Computed values

Calculations on PbZnSeTe in P3m1 with hybrid DFT (HSE06) yield a CBM effective mass of 0.62 mₑ.
Calculations on Pt₃Cu in I4/mmm (at the lattice parameters of Co₃Cu) with DFT (r2SCAN) yield a mean nearest-neighbor separation of 2.498 Å and an average nearest-neighbor distance at the 12-coordinate Pt site of 2.499 Å.
With hybrid DFT (HSE06), we obtain for MgCu₂VTe₄ in I4̄2m a calculated band-gap energy of 0.00 eV.
Calculations on V₂Mn in I4/mmm ((110) in-plane biaxial strain of -1.5%) with r²SCAN+rVV10 yield a D(E) averaged from about 0.2 eV below to about 0.2 eV above EF of 0.459 states/eV per atom, a Fermi velocity averaged over the Fermi surface of 5.269 10⁵ m/s, an energy relative to the unstrained structure of 6.609 meV atom⁻¹ and an average in-plane stress (tensile positive) of -6.007 GPa.
Calculations on Hf₄CN₃ in Pmmm with r²SCAN+SOC yield a calculated band-gap energy of 0.00 eV.
Calculations on ZrPtZn₂ in Cmcm with DFT-PBEsol yield a D(E) averaged from about 0.2 eV below to about 0.2 eV above EF of 0.342 states/eV per atom, an isotropic shear modulus μ (Hill approximation) of 56.51 GPa, a VRH Young's modulus of 149.7 GPa, a Hill-averaged Poisson ratio of 0.325, a polycrystalline longitudinal elastic wave velocity vl of 4.499 km s⁻¹ and a speed of sound (shear waves, polycrystal) of 2.292 km s⁻¹.
With LDA (VWN), we obtain for Ti₃AlN₂ in P6₃/mmc (at the lattice parameters of Ti₃GaN₂) a D(E) averaged from about 0.4 eV below to about 0.4 eV above EF of 0.455 states/eV per atom.
Calculations on YCoAl2 in Cmcm (+1.5% uniaxial strain along [100]) with DFT (r2SCAN) yield a D(E) averaged from about 0.2 eV below to about 0.2 eV above EF of 0.728 states/eV per atom, an energy relative to the unstrained structure of 1.589 meV atom⁻¹ and an axial stress under uniaxial loading (tensile positive) of 1.843 GPa.
Calculations on BaSr₃Zn₂ in P4mm (under uniaxial strain of +2% in the [001] direction, other dimensions fixed) with DFT-PBEsol yield a lowest zone-center optical phonon frequency (negative if imaginary) of 30.38 cm-1.
Calculations on Be₃MgCd₂Se₆ in C2 with PET-MAD-S 1.6 (machine-learned potential) yield a speed of sound (shear waves, polycrystal) of 2.457 km s⁻¹ and a Debye characteristic temperature from elastic data of 291.0 K.
With DFT (r2SCAN), we obtain for thortveitite-type Mn₂As₂O₇ (remark: not the ground state; without LO-TO splitting) an ω_max(Γ) of 955 cm-1.
With AM05+SOC, we obtain for BaMg₂H₆ in P4/mmm (remark: without LO-TO splitting) an ω_max(Γ) of 1734 cm-1.
With MACE-MPA-0 (machine-learned potential), we obtain for LaAgSi in I4̄m2 a single-crystal elastic constant C44 of 27.13 GPa, a Hill-averaged Poisson ratio of 0.323, a polycrystalline longitudinal elastic wave velocity vl of 4.211 km s⁻¹, a speed of sound (shear waves, polycrystal) of 2.154 km s⁻¹ and a Debye characteristic temperature from elastic data of 249.3 K.
With hybrid DFT (HSE06), we obtain for Mn₂RuC₆P₆ in P3̄1m (remark: not the ground state) a calculated band-gap energy of 0.71 eV.
Calculations on Zn6S4SeTe in P3m1 with WC yield a calculated direct gap Eg,dir of 0.329 eV.
With MACE-MPA-0 (machine-learned potential), we obtain for Al₅Y in P4/mmm a formation energy from the elements of -0.14 eV per atom.
Calculations on TaPt₂S₃Se₃ in Cm with r²SCAN+D3(BJ)+SOC (remark: doubtful: it includes the strain energy of another functional's geometry) yield a formation energy from the elements of -0.61 eV per atom.
Calculations on SrCaNi₂Zn in Imm2 with MS-PBEl yield a formation energy from the elements of -0.07 eV per atom.
Calculations on BaMg4Sn2Si in P4/mmm with r²SCAN+SOC yield a mean atomic volume of 26.3 Å³/atom.
Calculations on Mg3Al in Fm-3m with DFT-PBEsol (remark: without LO-TO splitting) yield an ω_max(Γ) of 255 cm-1.
With r²SCAN+D3(BJ), we obtain for SiC3N4 in Pm a mean atomic volume of 7.4 Å³/atom.
With DFT (LDA), we obtain for ScFePt₂ in C2/m a D(E) averaged from about 0.4 eV below to about 0.4 eV above EF of 0.912 states/eV per atom, a spin polarization P close to the Fermi level of -77.97 % and a maximum spin magnetic moment on a single atom of 2.587 μB.
Calculations on W₂ZnO₄ in Fd3̄m ((111) in-plane biaxial strain of -1.5%) with r²SCAN+SOC yield a D(E) averaged from about 0.4 eV below to about 0.4 eV above EF of 0.394 states/eV per atom.
With DFT (r2SCAN), we obtain for CrReNi₈ in P4/m (remark: without LO-TO splitting) an ω_max(Γ) of 292 cm-1.